Crystal & Case & Theory & Remark & ΔE$_{seg}$ from a substitutional site in bulk CoSi$_2$ (negative = attractive) [eV] \\
\hline
S substituting for Si at the Σ9 (221)[1-10] symmetric tilt grain boundary in fluorite CoSi2 & substituting on the most open Si site, one solute atom per 1.27 nm² & r2SCAN & not checked against measurements & -0.02 \\